| formula | case | theory | remark | equilibrium charge state for E_F = E_VBM of a-In3GaZn2O8 [e] | defect charge state with the Fermi level at the conduction band edge of amorphous In3GaZn2O8 [e] |
|---|---|---|---|---|---|
| In-site Al with added H close to the a-Al2O3/a-In3GaZn2O8 interface | 0.1 Å into the amorphous Al2O3 from interface 1 | HISS | one site in one model; shallow levels aren't counted; includes a wider rearrangement of the stack; its depth differs with its charge | 3 | 1 |
| missing O atom with 2 H atoms added, near the boundary of amorphous HfO2 on amorphous In3GaZn2O8 | 2.9 Å into the amorphous In3GaZn2O8 from interface 1 | DFT-HSE06 | one site in one model; shallow levels aren't counted; the passivant doesn't stay bonded at the defect; includes a wider rearrangement of the stack | 4 | 2 |